* Na$_2$UHf$_2$Te$_6$ [C2/m]: r²SCAN+rVV10 mean atomic volume 31.0 A^3/atom
* PdPtZn$_2$ [P4/mmm]: r2SCAN mean atomic volume 14.0 A^3/atom
* La8CoMn7O24 [Pm-3m]: r²SCAN+U mean atomic volume 11.8 A^3/atom
* Ba$_5$Ga$_5$Si [P$\bar{6}$m2]: r2SCAN mean atomic volume 30.1 A^3/atom
* Y$_3$Mg$_2$Pt$_3$In [Amm2]: r2SCAN mean atomic volume 21.4 A^3/atom
* RbK2CrCl6 [P21/c]: r²SCAN+U+rVV10 mean atomic volume 28.1 A^3/atom
* La$_8$PtSn$_2$ [C2/m]: r2SCAN mean atomic volume 32.7 A^3/atom
* MgFeInO$_4$ [Imma]: r²SCAN+U mean atomic volume 11.6 A^3/atom
* C$_{30}$H$_{20}$Cl$_2$ [P$\bar{1}$]: r²SCAN+rVV10 mean atomic volume 10.1 A^3/atom
* Na$_3$MgIn$_3$Br$_8$ [R$\bar{3}$m]: r²SCAN+rVV10 mean atomic volume 31.2 A^3/atom
* Hg$_3$In$_2$S$_6$ [R3]: r²SCAN+rVV10 mean atomic volume 25.7 A^3/atom
* Sr$_3$Pd$_2$ [P4/mbm]: r2SCAN mean atomic volume 30.1 A^3/atom
* Mg$_8$PtIn$_2$ [Immm]: r2SCAN mean atomic volume 21.2 A^3/atom
* SrPd2Ag4 [I4/mmm]: r2SCAN mean atomic volume 19.2 A^3/atom
* La$_2$PdCu$_2$ [C2/m]: r2SCAN mean atomic volume 23.2 A^3/atom
* CeBiSe$_2$F$_2$ [R$\bar{3}$m]: r2SCAN mean atomic volume 23.8 A^3/atom
* Ca$_2$Ir$_4$Ga$_3$Sn [P$\bar{4}$m2]: r2SCAN mean atomic volume 19.0 A^3/atom
* Ba$_{11}$Cd$_8$Bi$_{14}$ [C2/m]: r²SCAN+rVV10 mean atomic volume 36.0 A^3/atom
* TiTa2Sn [Cmcm]: r2SCAN mean atomic volume 19.2 A^3/atom
* Ti$_3$Zn$_2$N [P4$_1$32]: r2SCAN mean atomic volume 13.2 A^3/atom
* MoFe$_2$Ni$_9$ [P4/mmm]: r2SCAN mean atomic volume 11.1 A^3/atom
* MnPdPtGa [I-4m2]: r2SCAN mean atomic volume 14.7 A^3/atom
* Na2UPuBr8 [P2/m]: r²SCAN+U mean atomic volume 34.7 A^3/atom
* Hf$_2$ZrCo$_2$Si$_3$ [Cmcm]: r2SCAN mean atomic volume 15.2 A^3/atom